Calculated properties

crystal, case, method, remark, "infrared intensity (per cell, field normal to the surface) [km/mol]"
hydroxylated α-Al2O3(0001) (15.3 bridging OH/nm²), "band of the Mo-F stretch of F bonded to Mo (mixed with the bend of OH bonded to two Al; the lower in wavenumber of 2 such; one mode per cell) at the reacting site before the step O-H* + O-MoF5* → (O)2MoF4* + HF (earlier: MoF6 binds at O-H and loses F as HF), simulation cell of 1.4 nm²", r²SCAN+rVV10, "not checked against measurements; less sure, as it couples to atoms that were held", 8.4